DFT results

At the r2SCAN level, rhombohedral Sr7HfB6O18 [R-3] shows a bulk modulus K of 43 GPa.
At the r2SCAN level, tetragonal RuFeSi2 [P4/mmm] shows a bulk modulus K of 263 GPa.
According to r2SCAN, monoclinic GaTi6C3 [P2_1/m] has a bulk modulus K of 154 GPa.
At the r2SCAN level, ZrIn2Ga [I4/mmm] shows a bulk modulus K of 93 GPa.
At the r2SCAN level, RuCuSn4 [I4/mcm] shows a bulk modulus K of 102 GPa.
According to r2SCAN, MgNbIrZn [F-43m] has a bulk modulus K of 168 GPa.
At the r2SCAN level, G-phase Al16Ni7Zr6 shows a bulk modulus K of 142 GPa.
According to r2SCAN, SrAu2InAl [I-4m2] has a bulk modulus K of 74 GPa.
According to r2SCAN, orthorhombic BiBaO2Cl [Cmcm] has a bulk modulus K of 42 GPa.
According to r²SCAN+rVV10, tetragonal GdRbTe4 [P4/nbm] has a bulk modulus K of 30 GPa.
According to r2SCAN, rhombohedral IrSc3O6 [R-3] has a bulk modulus K of 197 GPa.
At the r²SCAN+rVV10 level, monoclinic CsBSe3 [P2_1/c] shows a bulk modulus K of 18 GPa.
At the r2SCAN level, trigonal Ti6ON [P-31c] shows a bulk modulus K of 165 GPa.
At the r2SCAN level, Ba3Ga3TaSi2O14 [P321] shows a bulk modulus K of 101 GPa.
At the r²SCAN+U+rVV10 level, monoclinic CoRb2I4 [P2_1/m] shows a bulk modulus K of 12 GPa.
At the r²SCAN+U level, monoclinic URb2Br6 [P2_1/c] shows a bulk modulus K of 7 GPa.